Calculated properties

When RhCu2Al (P4/mmm) is calculated with GGA-PBEsol, the formation energy is -0.44 eV per atom.
We ran LAK on cubic germanium telluride (Fm-3m) and found that its formation energy is 0.11 eV per atom. As measured, GeTe (R3m) has a formation enthalpy of -32.64 kJ/mol (298 K).
When NaN3 (sodium azide) (C2/m) is calculated with GGA-PBEsol, the formation energy is -0.18 eV per atom. In the lab, NaN3 (R-3m) shows a formation enthalpy of 21 kJ/mol, or 0.0544 eV/atom.
When Mn2PtSn (F-43m) is calculated with SCAN (remark: not the ground state), the formation energy is -0.27 eV per atom.
When PtPd2In3 (P4/mmm) is calculated with rVV10, the formation energy is -0.41 eV per atom.
We ran optB86b-vdW on KNaIn2Si2 (P4mm) and found that its formation energy is 0.03 eV per atom.
We ran GGA-PBEsol on double perovskite Ba2ScTaO6 and found that its formation energy is -3.30 eV per atom.
When BaCa3Se4 (Pm-3m) is calculated with GGA-PBEsol, the formation energy is -1.96 eV per atom.
When VMoP2 (Pmm2) (m/n superlattice, m = 1, n = 1) is calculated with HSE06 (remark: doubtful: it includes the strain energy of another functional's geometry), the formation energy is -0.85 eV per atom.
When KRbHgTe (F-43m) is calculated with GGA-PBEsol, the formation energy is -0.72 eV per atom.
We ran BLYP on Nb2AlN (R-3m) and found that its formation energy is -0.58 eV per atom.
We ran GGA-PBEsol on CdGa4P4Te (R3m) and found that its formation energy is -0.31 eV per atom.
When Ag3AlGa2Se6 (C2) is calculated with rSCAN (remark: doubtful: it includes the strain energy of another functional's geometry), the formation energy is -0.57 eV per atom.
When TaAu (P4/nmm) is calculated with rev-vdW-DF2, the formation energy is -0.13 eV per atom.
We ran SevenNet-0 (machine-learned potential) on Ga5N2As3 (R3m) and found that its formation energy is -0.09 eV per atom.
We ran HSE06 on Sr2MgN6C6O6 (R-3) and found that its formation energy is -1.25 eV per atom.
We ran mBEEF on PdIn2 (I4/mcm) and found that its formation energy is -0.46 eV per atom.
We ran rVV10 on LaY3TeSe3At4 (Cm) (remark: doubtful: it relaxed to a cell whose proportions differ from the given one's by over 8%) and found that its formation energy is -1.55 eV per atom.
We ran rVV10 on Nb3MoS5Se3 (P3m1) and found that its formation energy is -0.95 eV per atom.
When W2SeS2Te (Cm) is calculated with r2SCAN+rVV10, the formation energy is -0.64 eV per atom.
We ran optB86b-vdW on PtAgCu2 (Cmmm) (remark: doubtful: it includes the strain energy of another functional's geometry) and found that its formation energy is -0.07 eV per atom.
We ran HSE06 on SrAgLiGe2 (I-4m2) and found that its formation energy is -0.42 eV per atom.
We ran r2SCAN+rVV10 on RbKCaPbO4 (P2/m) and found that its formation energy is -1.88 eV per atom.
When Ti4TaPd3 (P4/mmm) is calculated with GGA-PBEsol, the formation energy is -0.41 eV per atom.